{"compound": "monoclinic Y2O3", "space_group": "C2/m", "method": "GGA-PBEsol", "mean clamped-ion dielectric constant": 4.410, "n_avg (long-wavelength limit, mean over directions)": 2.100, "observed": "refractive index 1.97 (B-type, at 589 nm, only one index listed); Y2O3 (Ia-3): electronic permittivity 3.7 (from n squared)"}
{"compound": "LaAgZnSb2", "space_group": "P3m1", "method": "PET-MAD-S 1.6 (machine-learned potential)", "remark": "without LO-TO splitting", "top zone-centre optical mode [1/cm]": 158}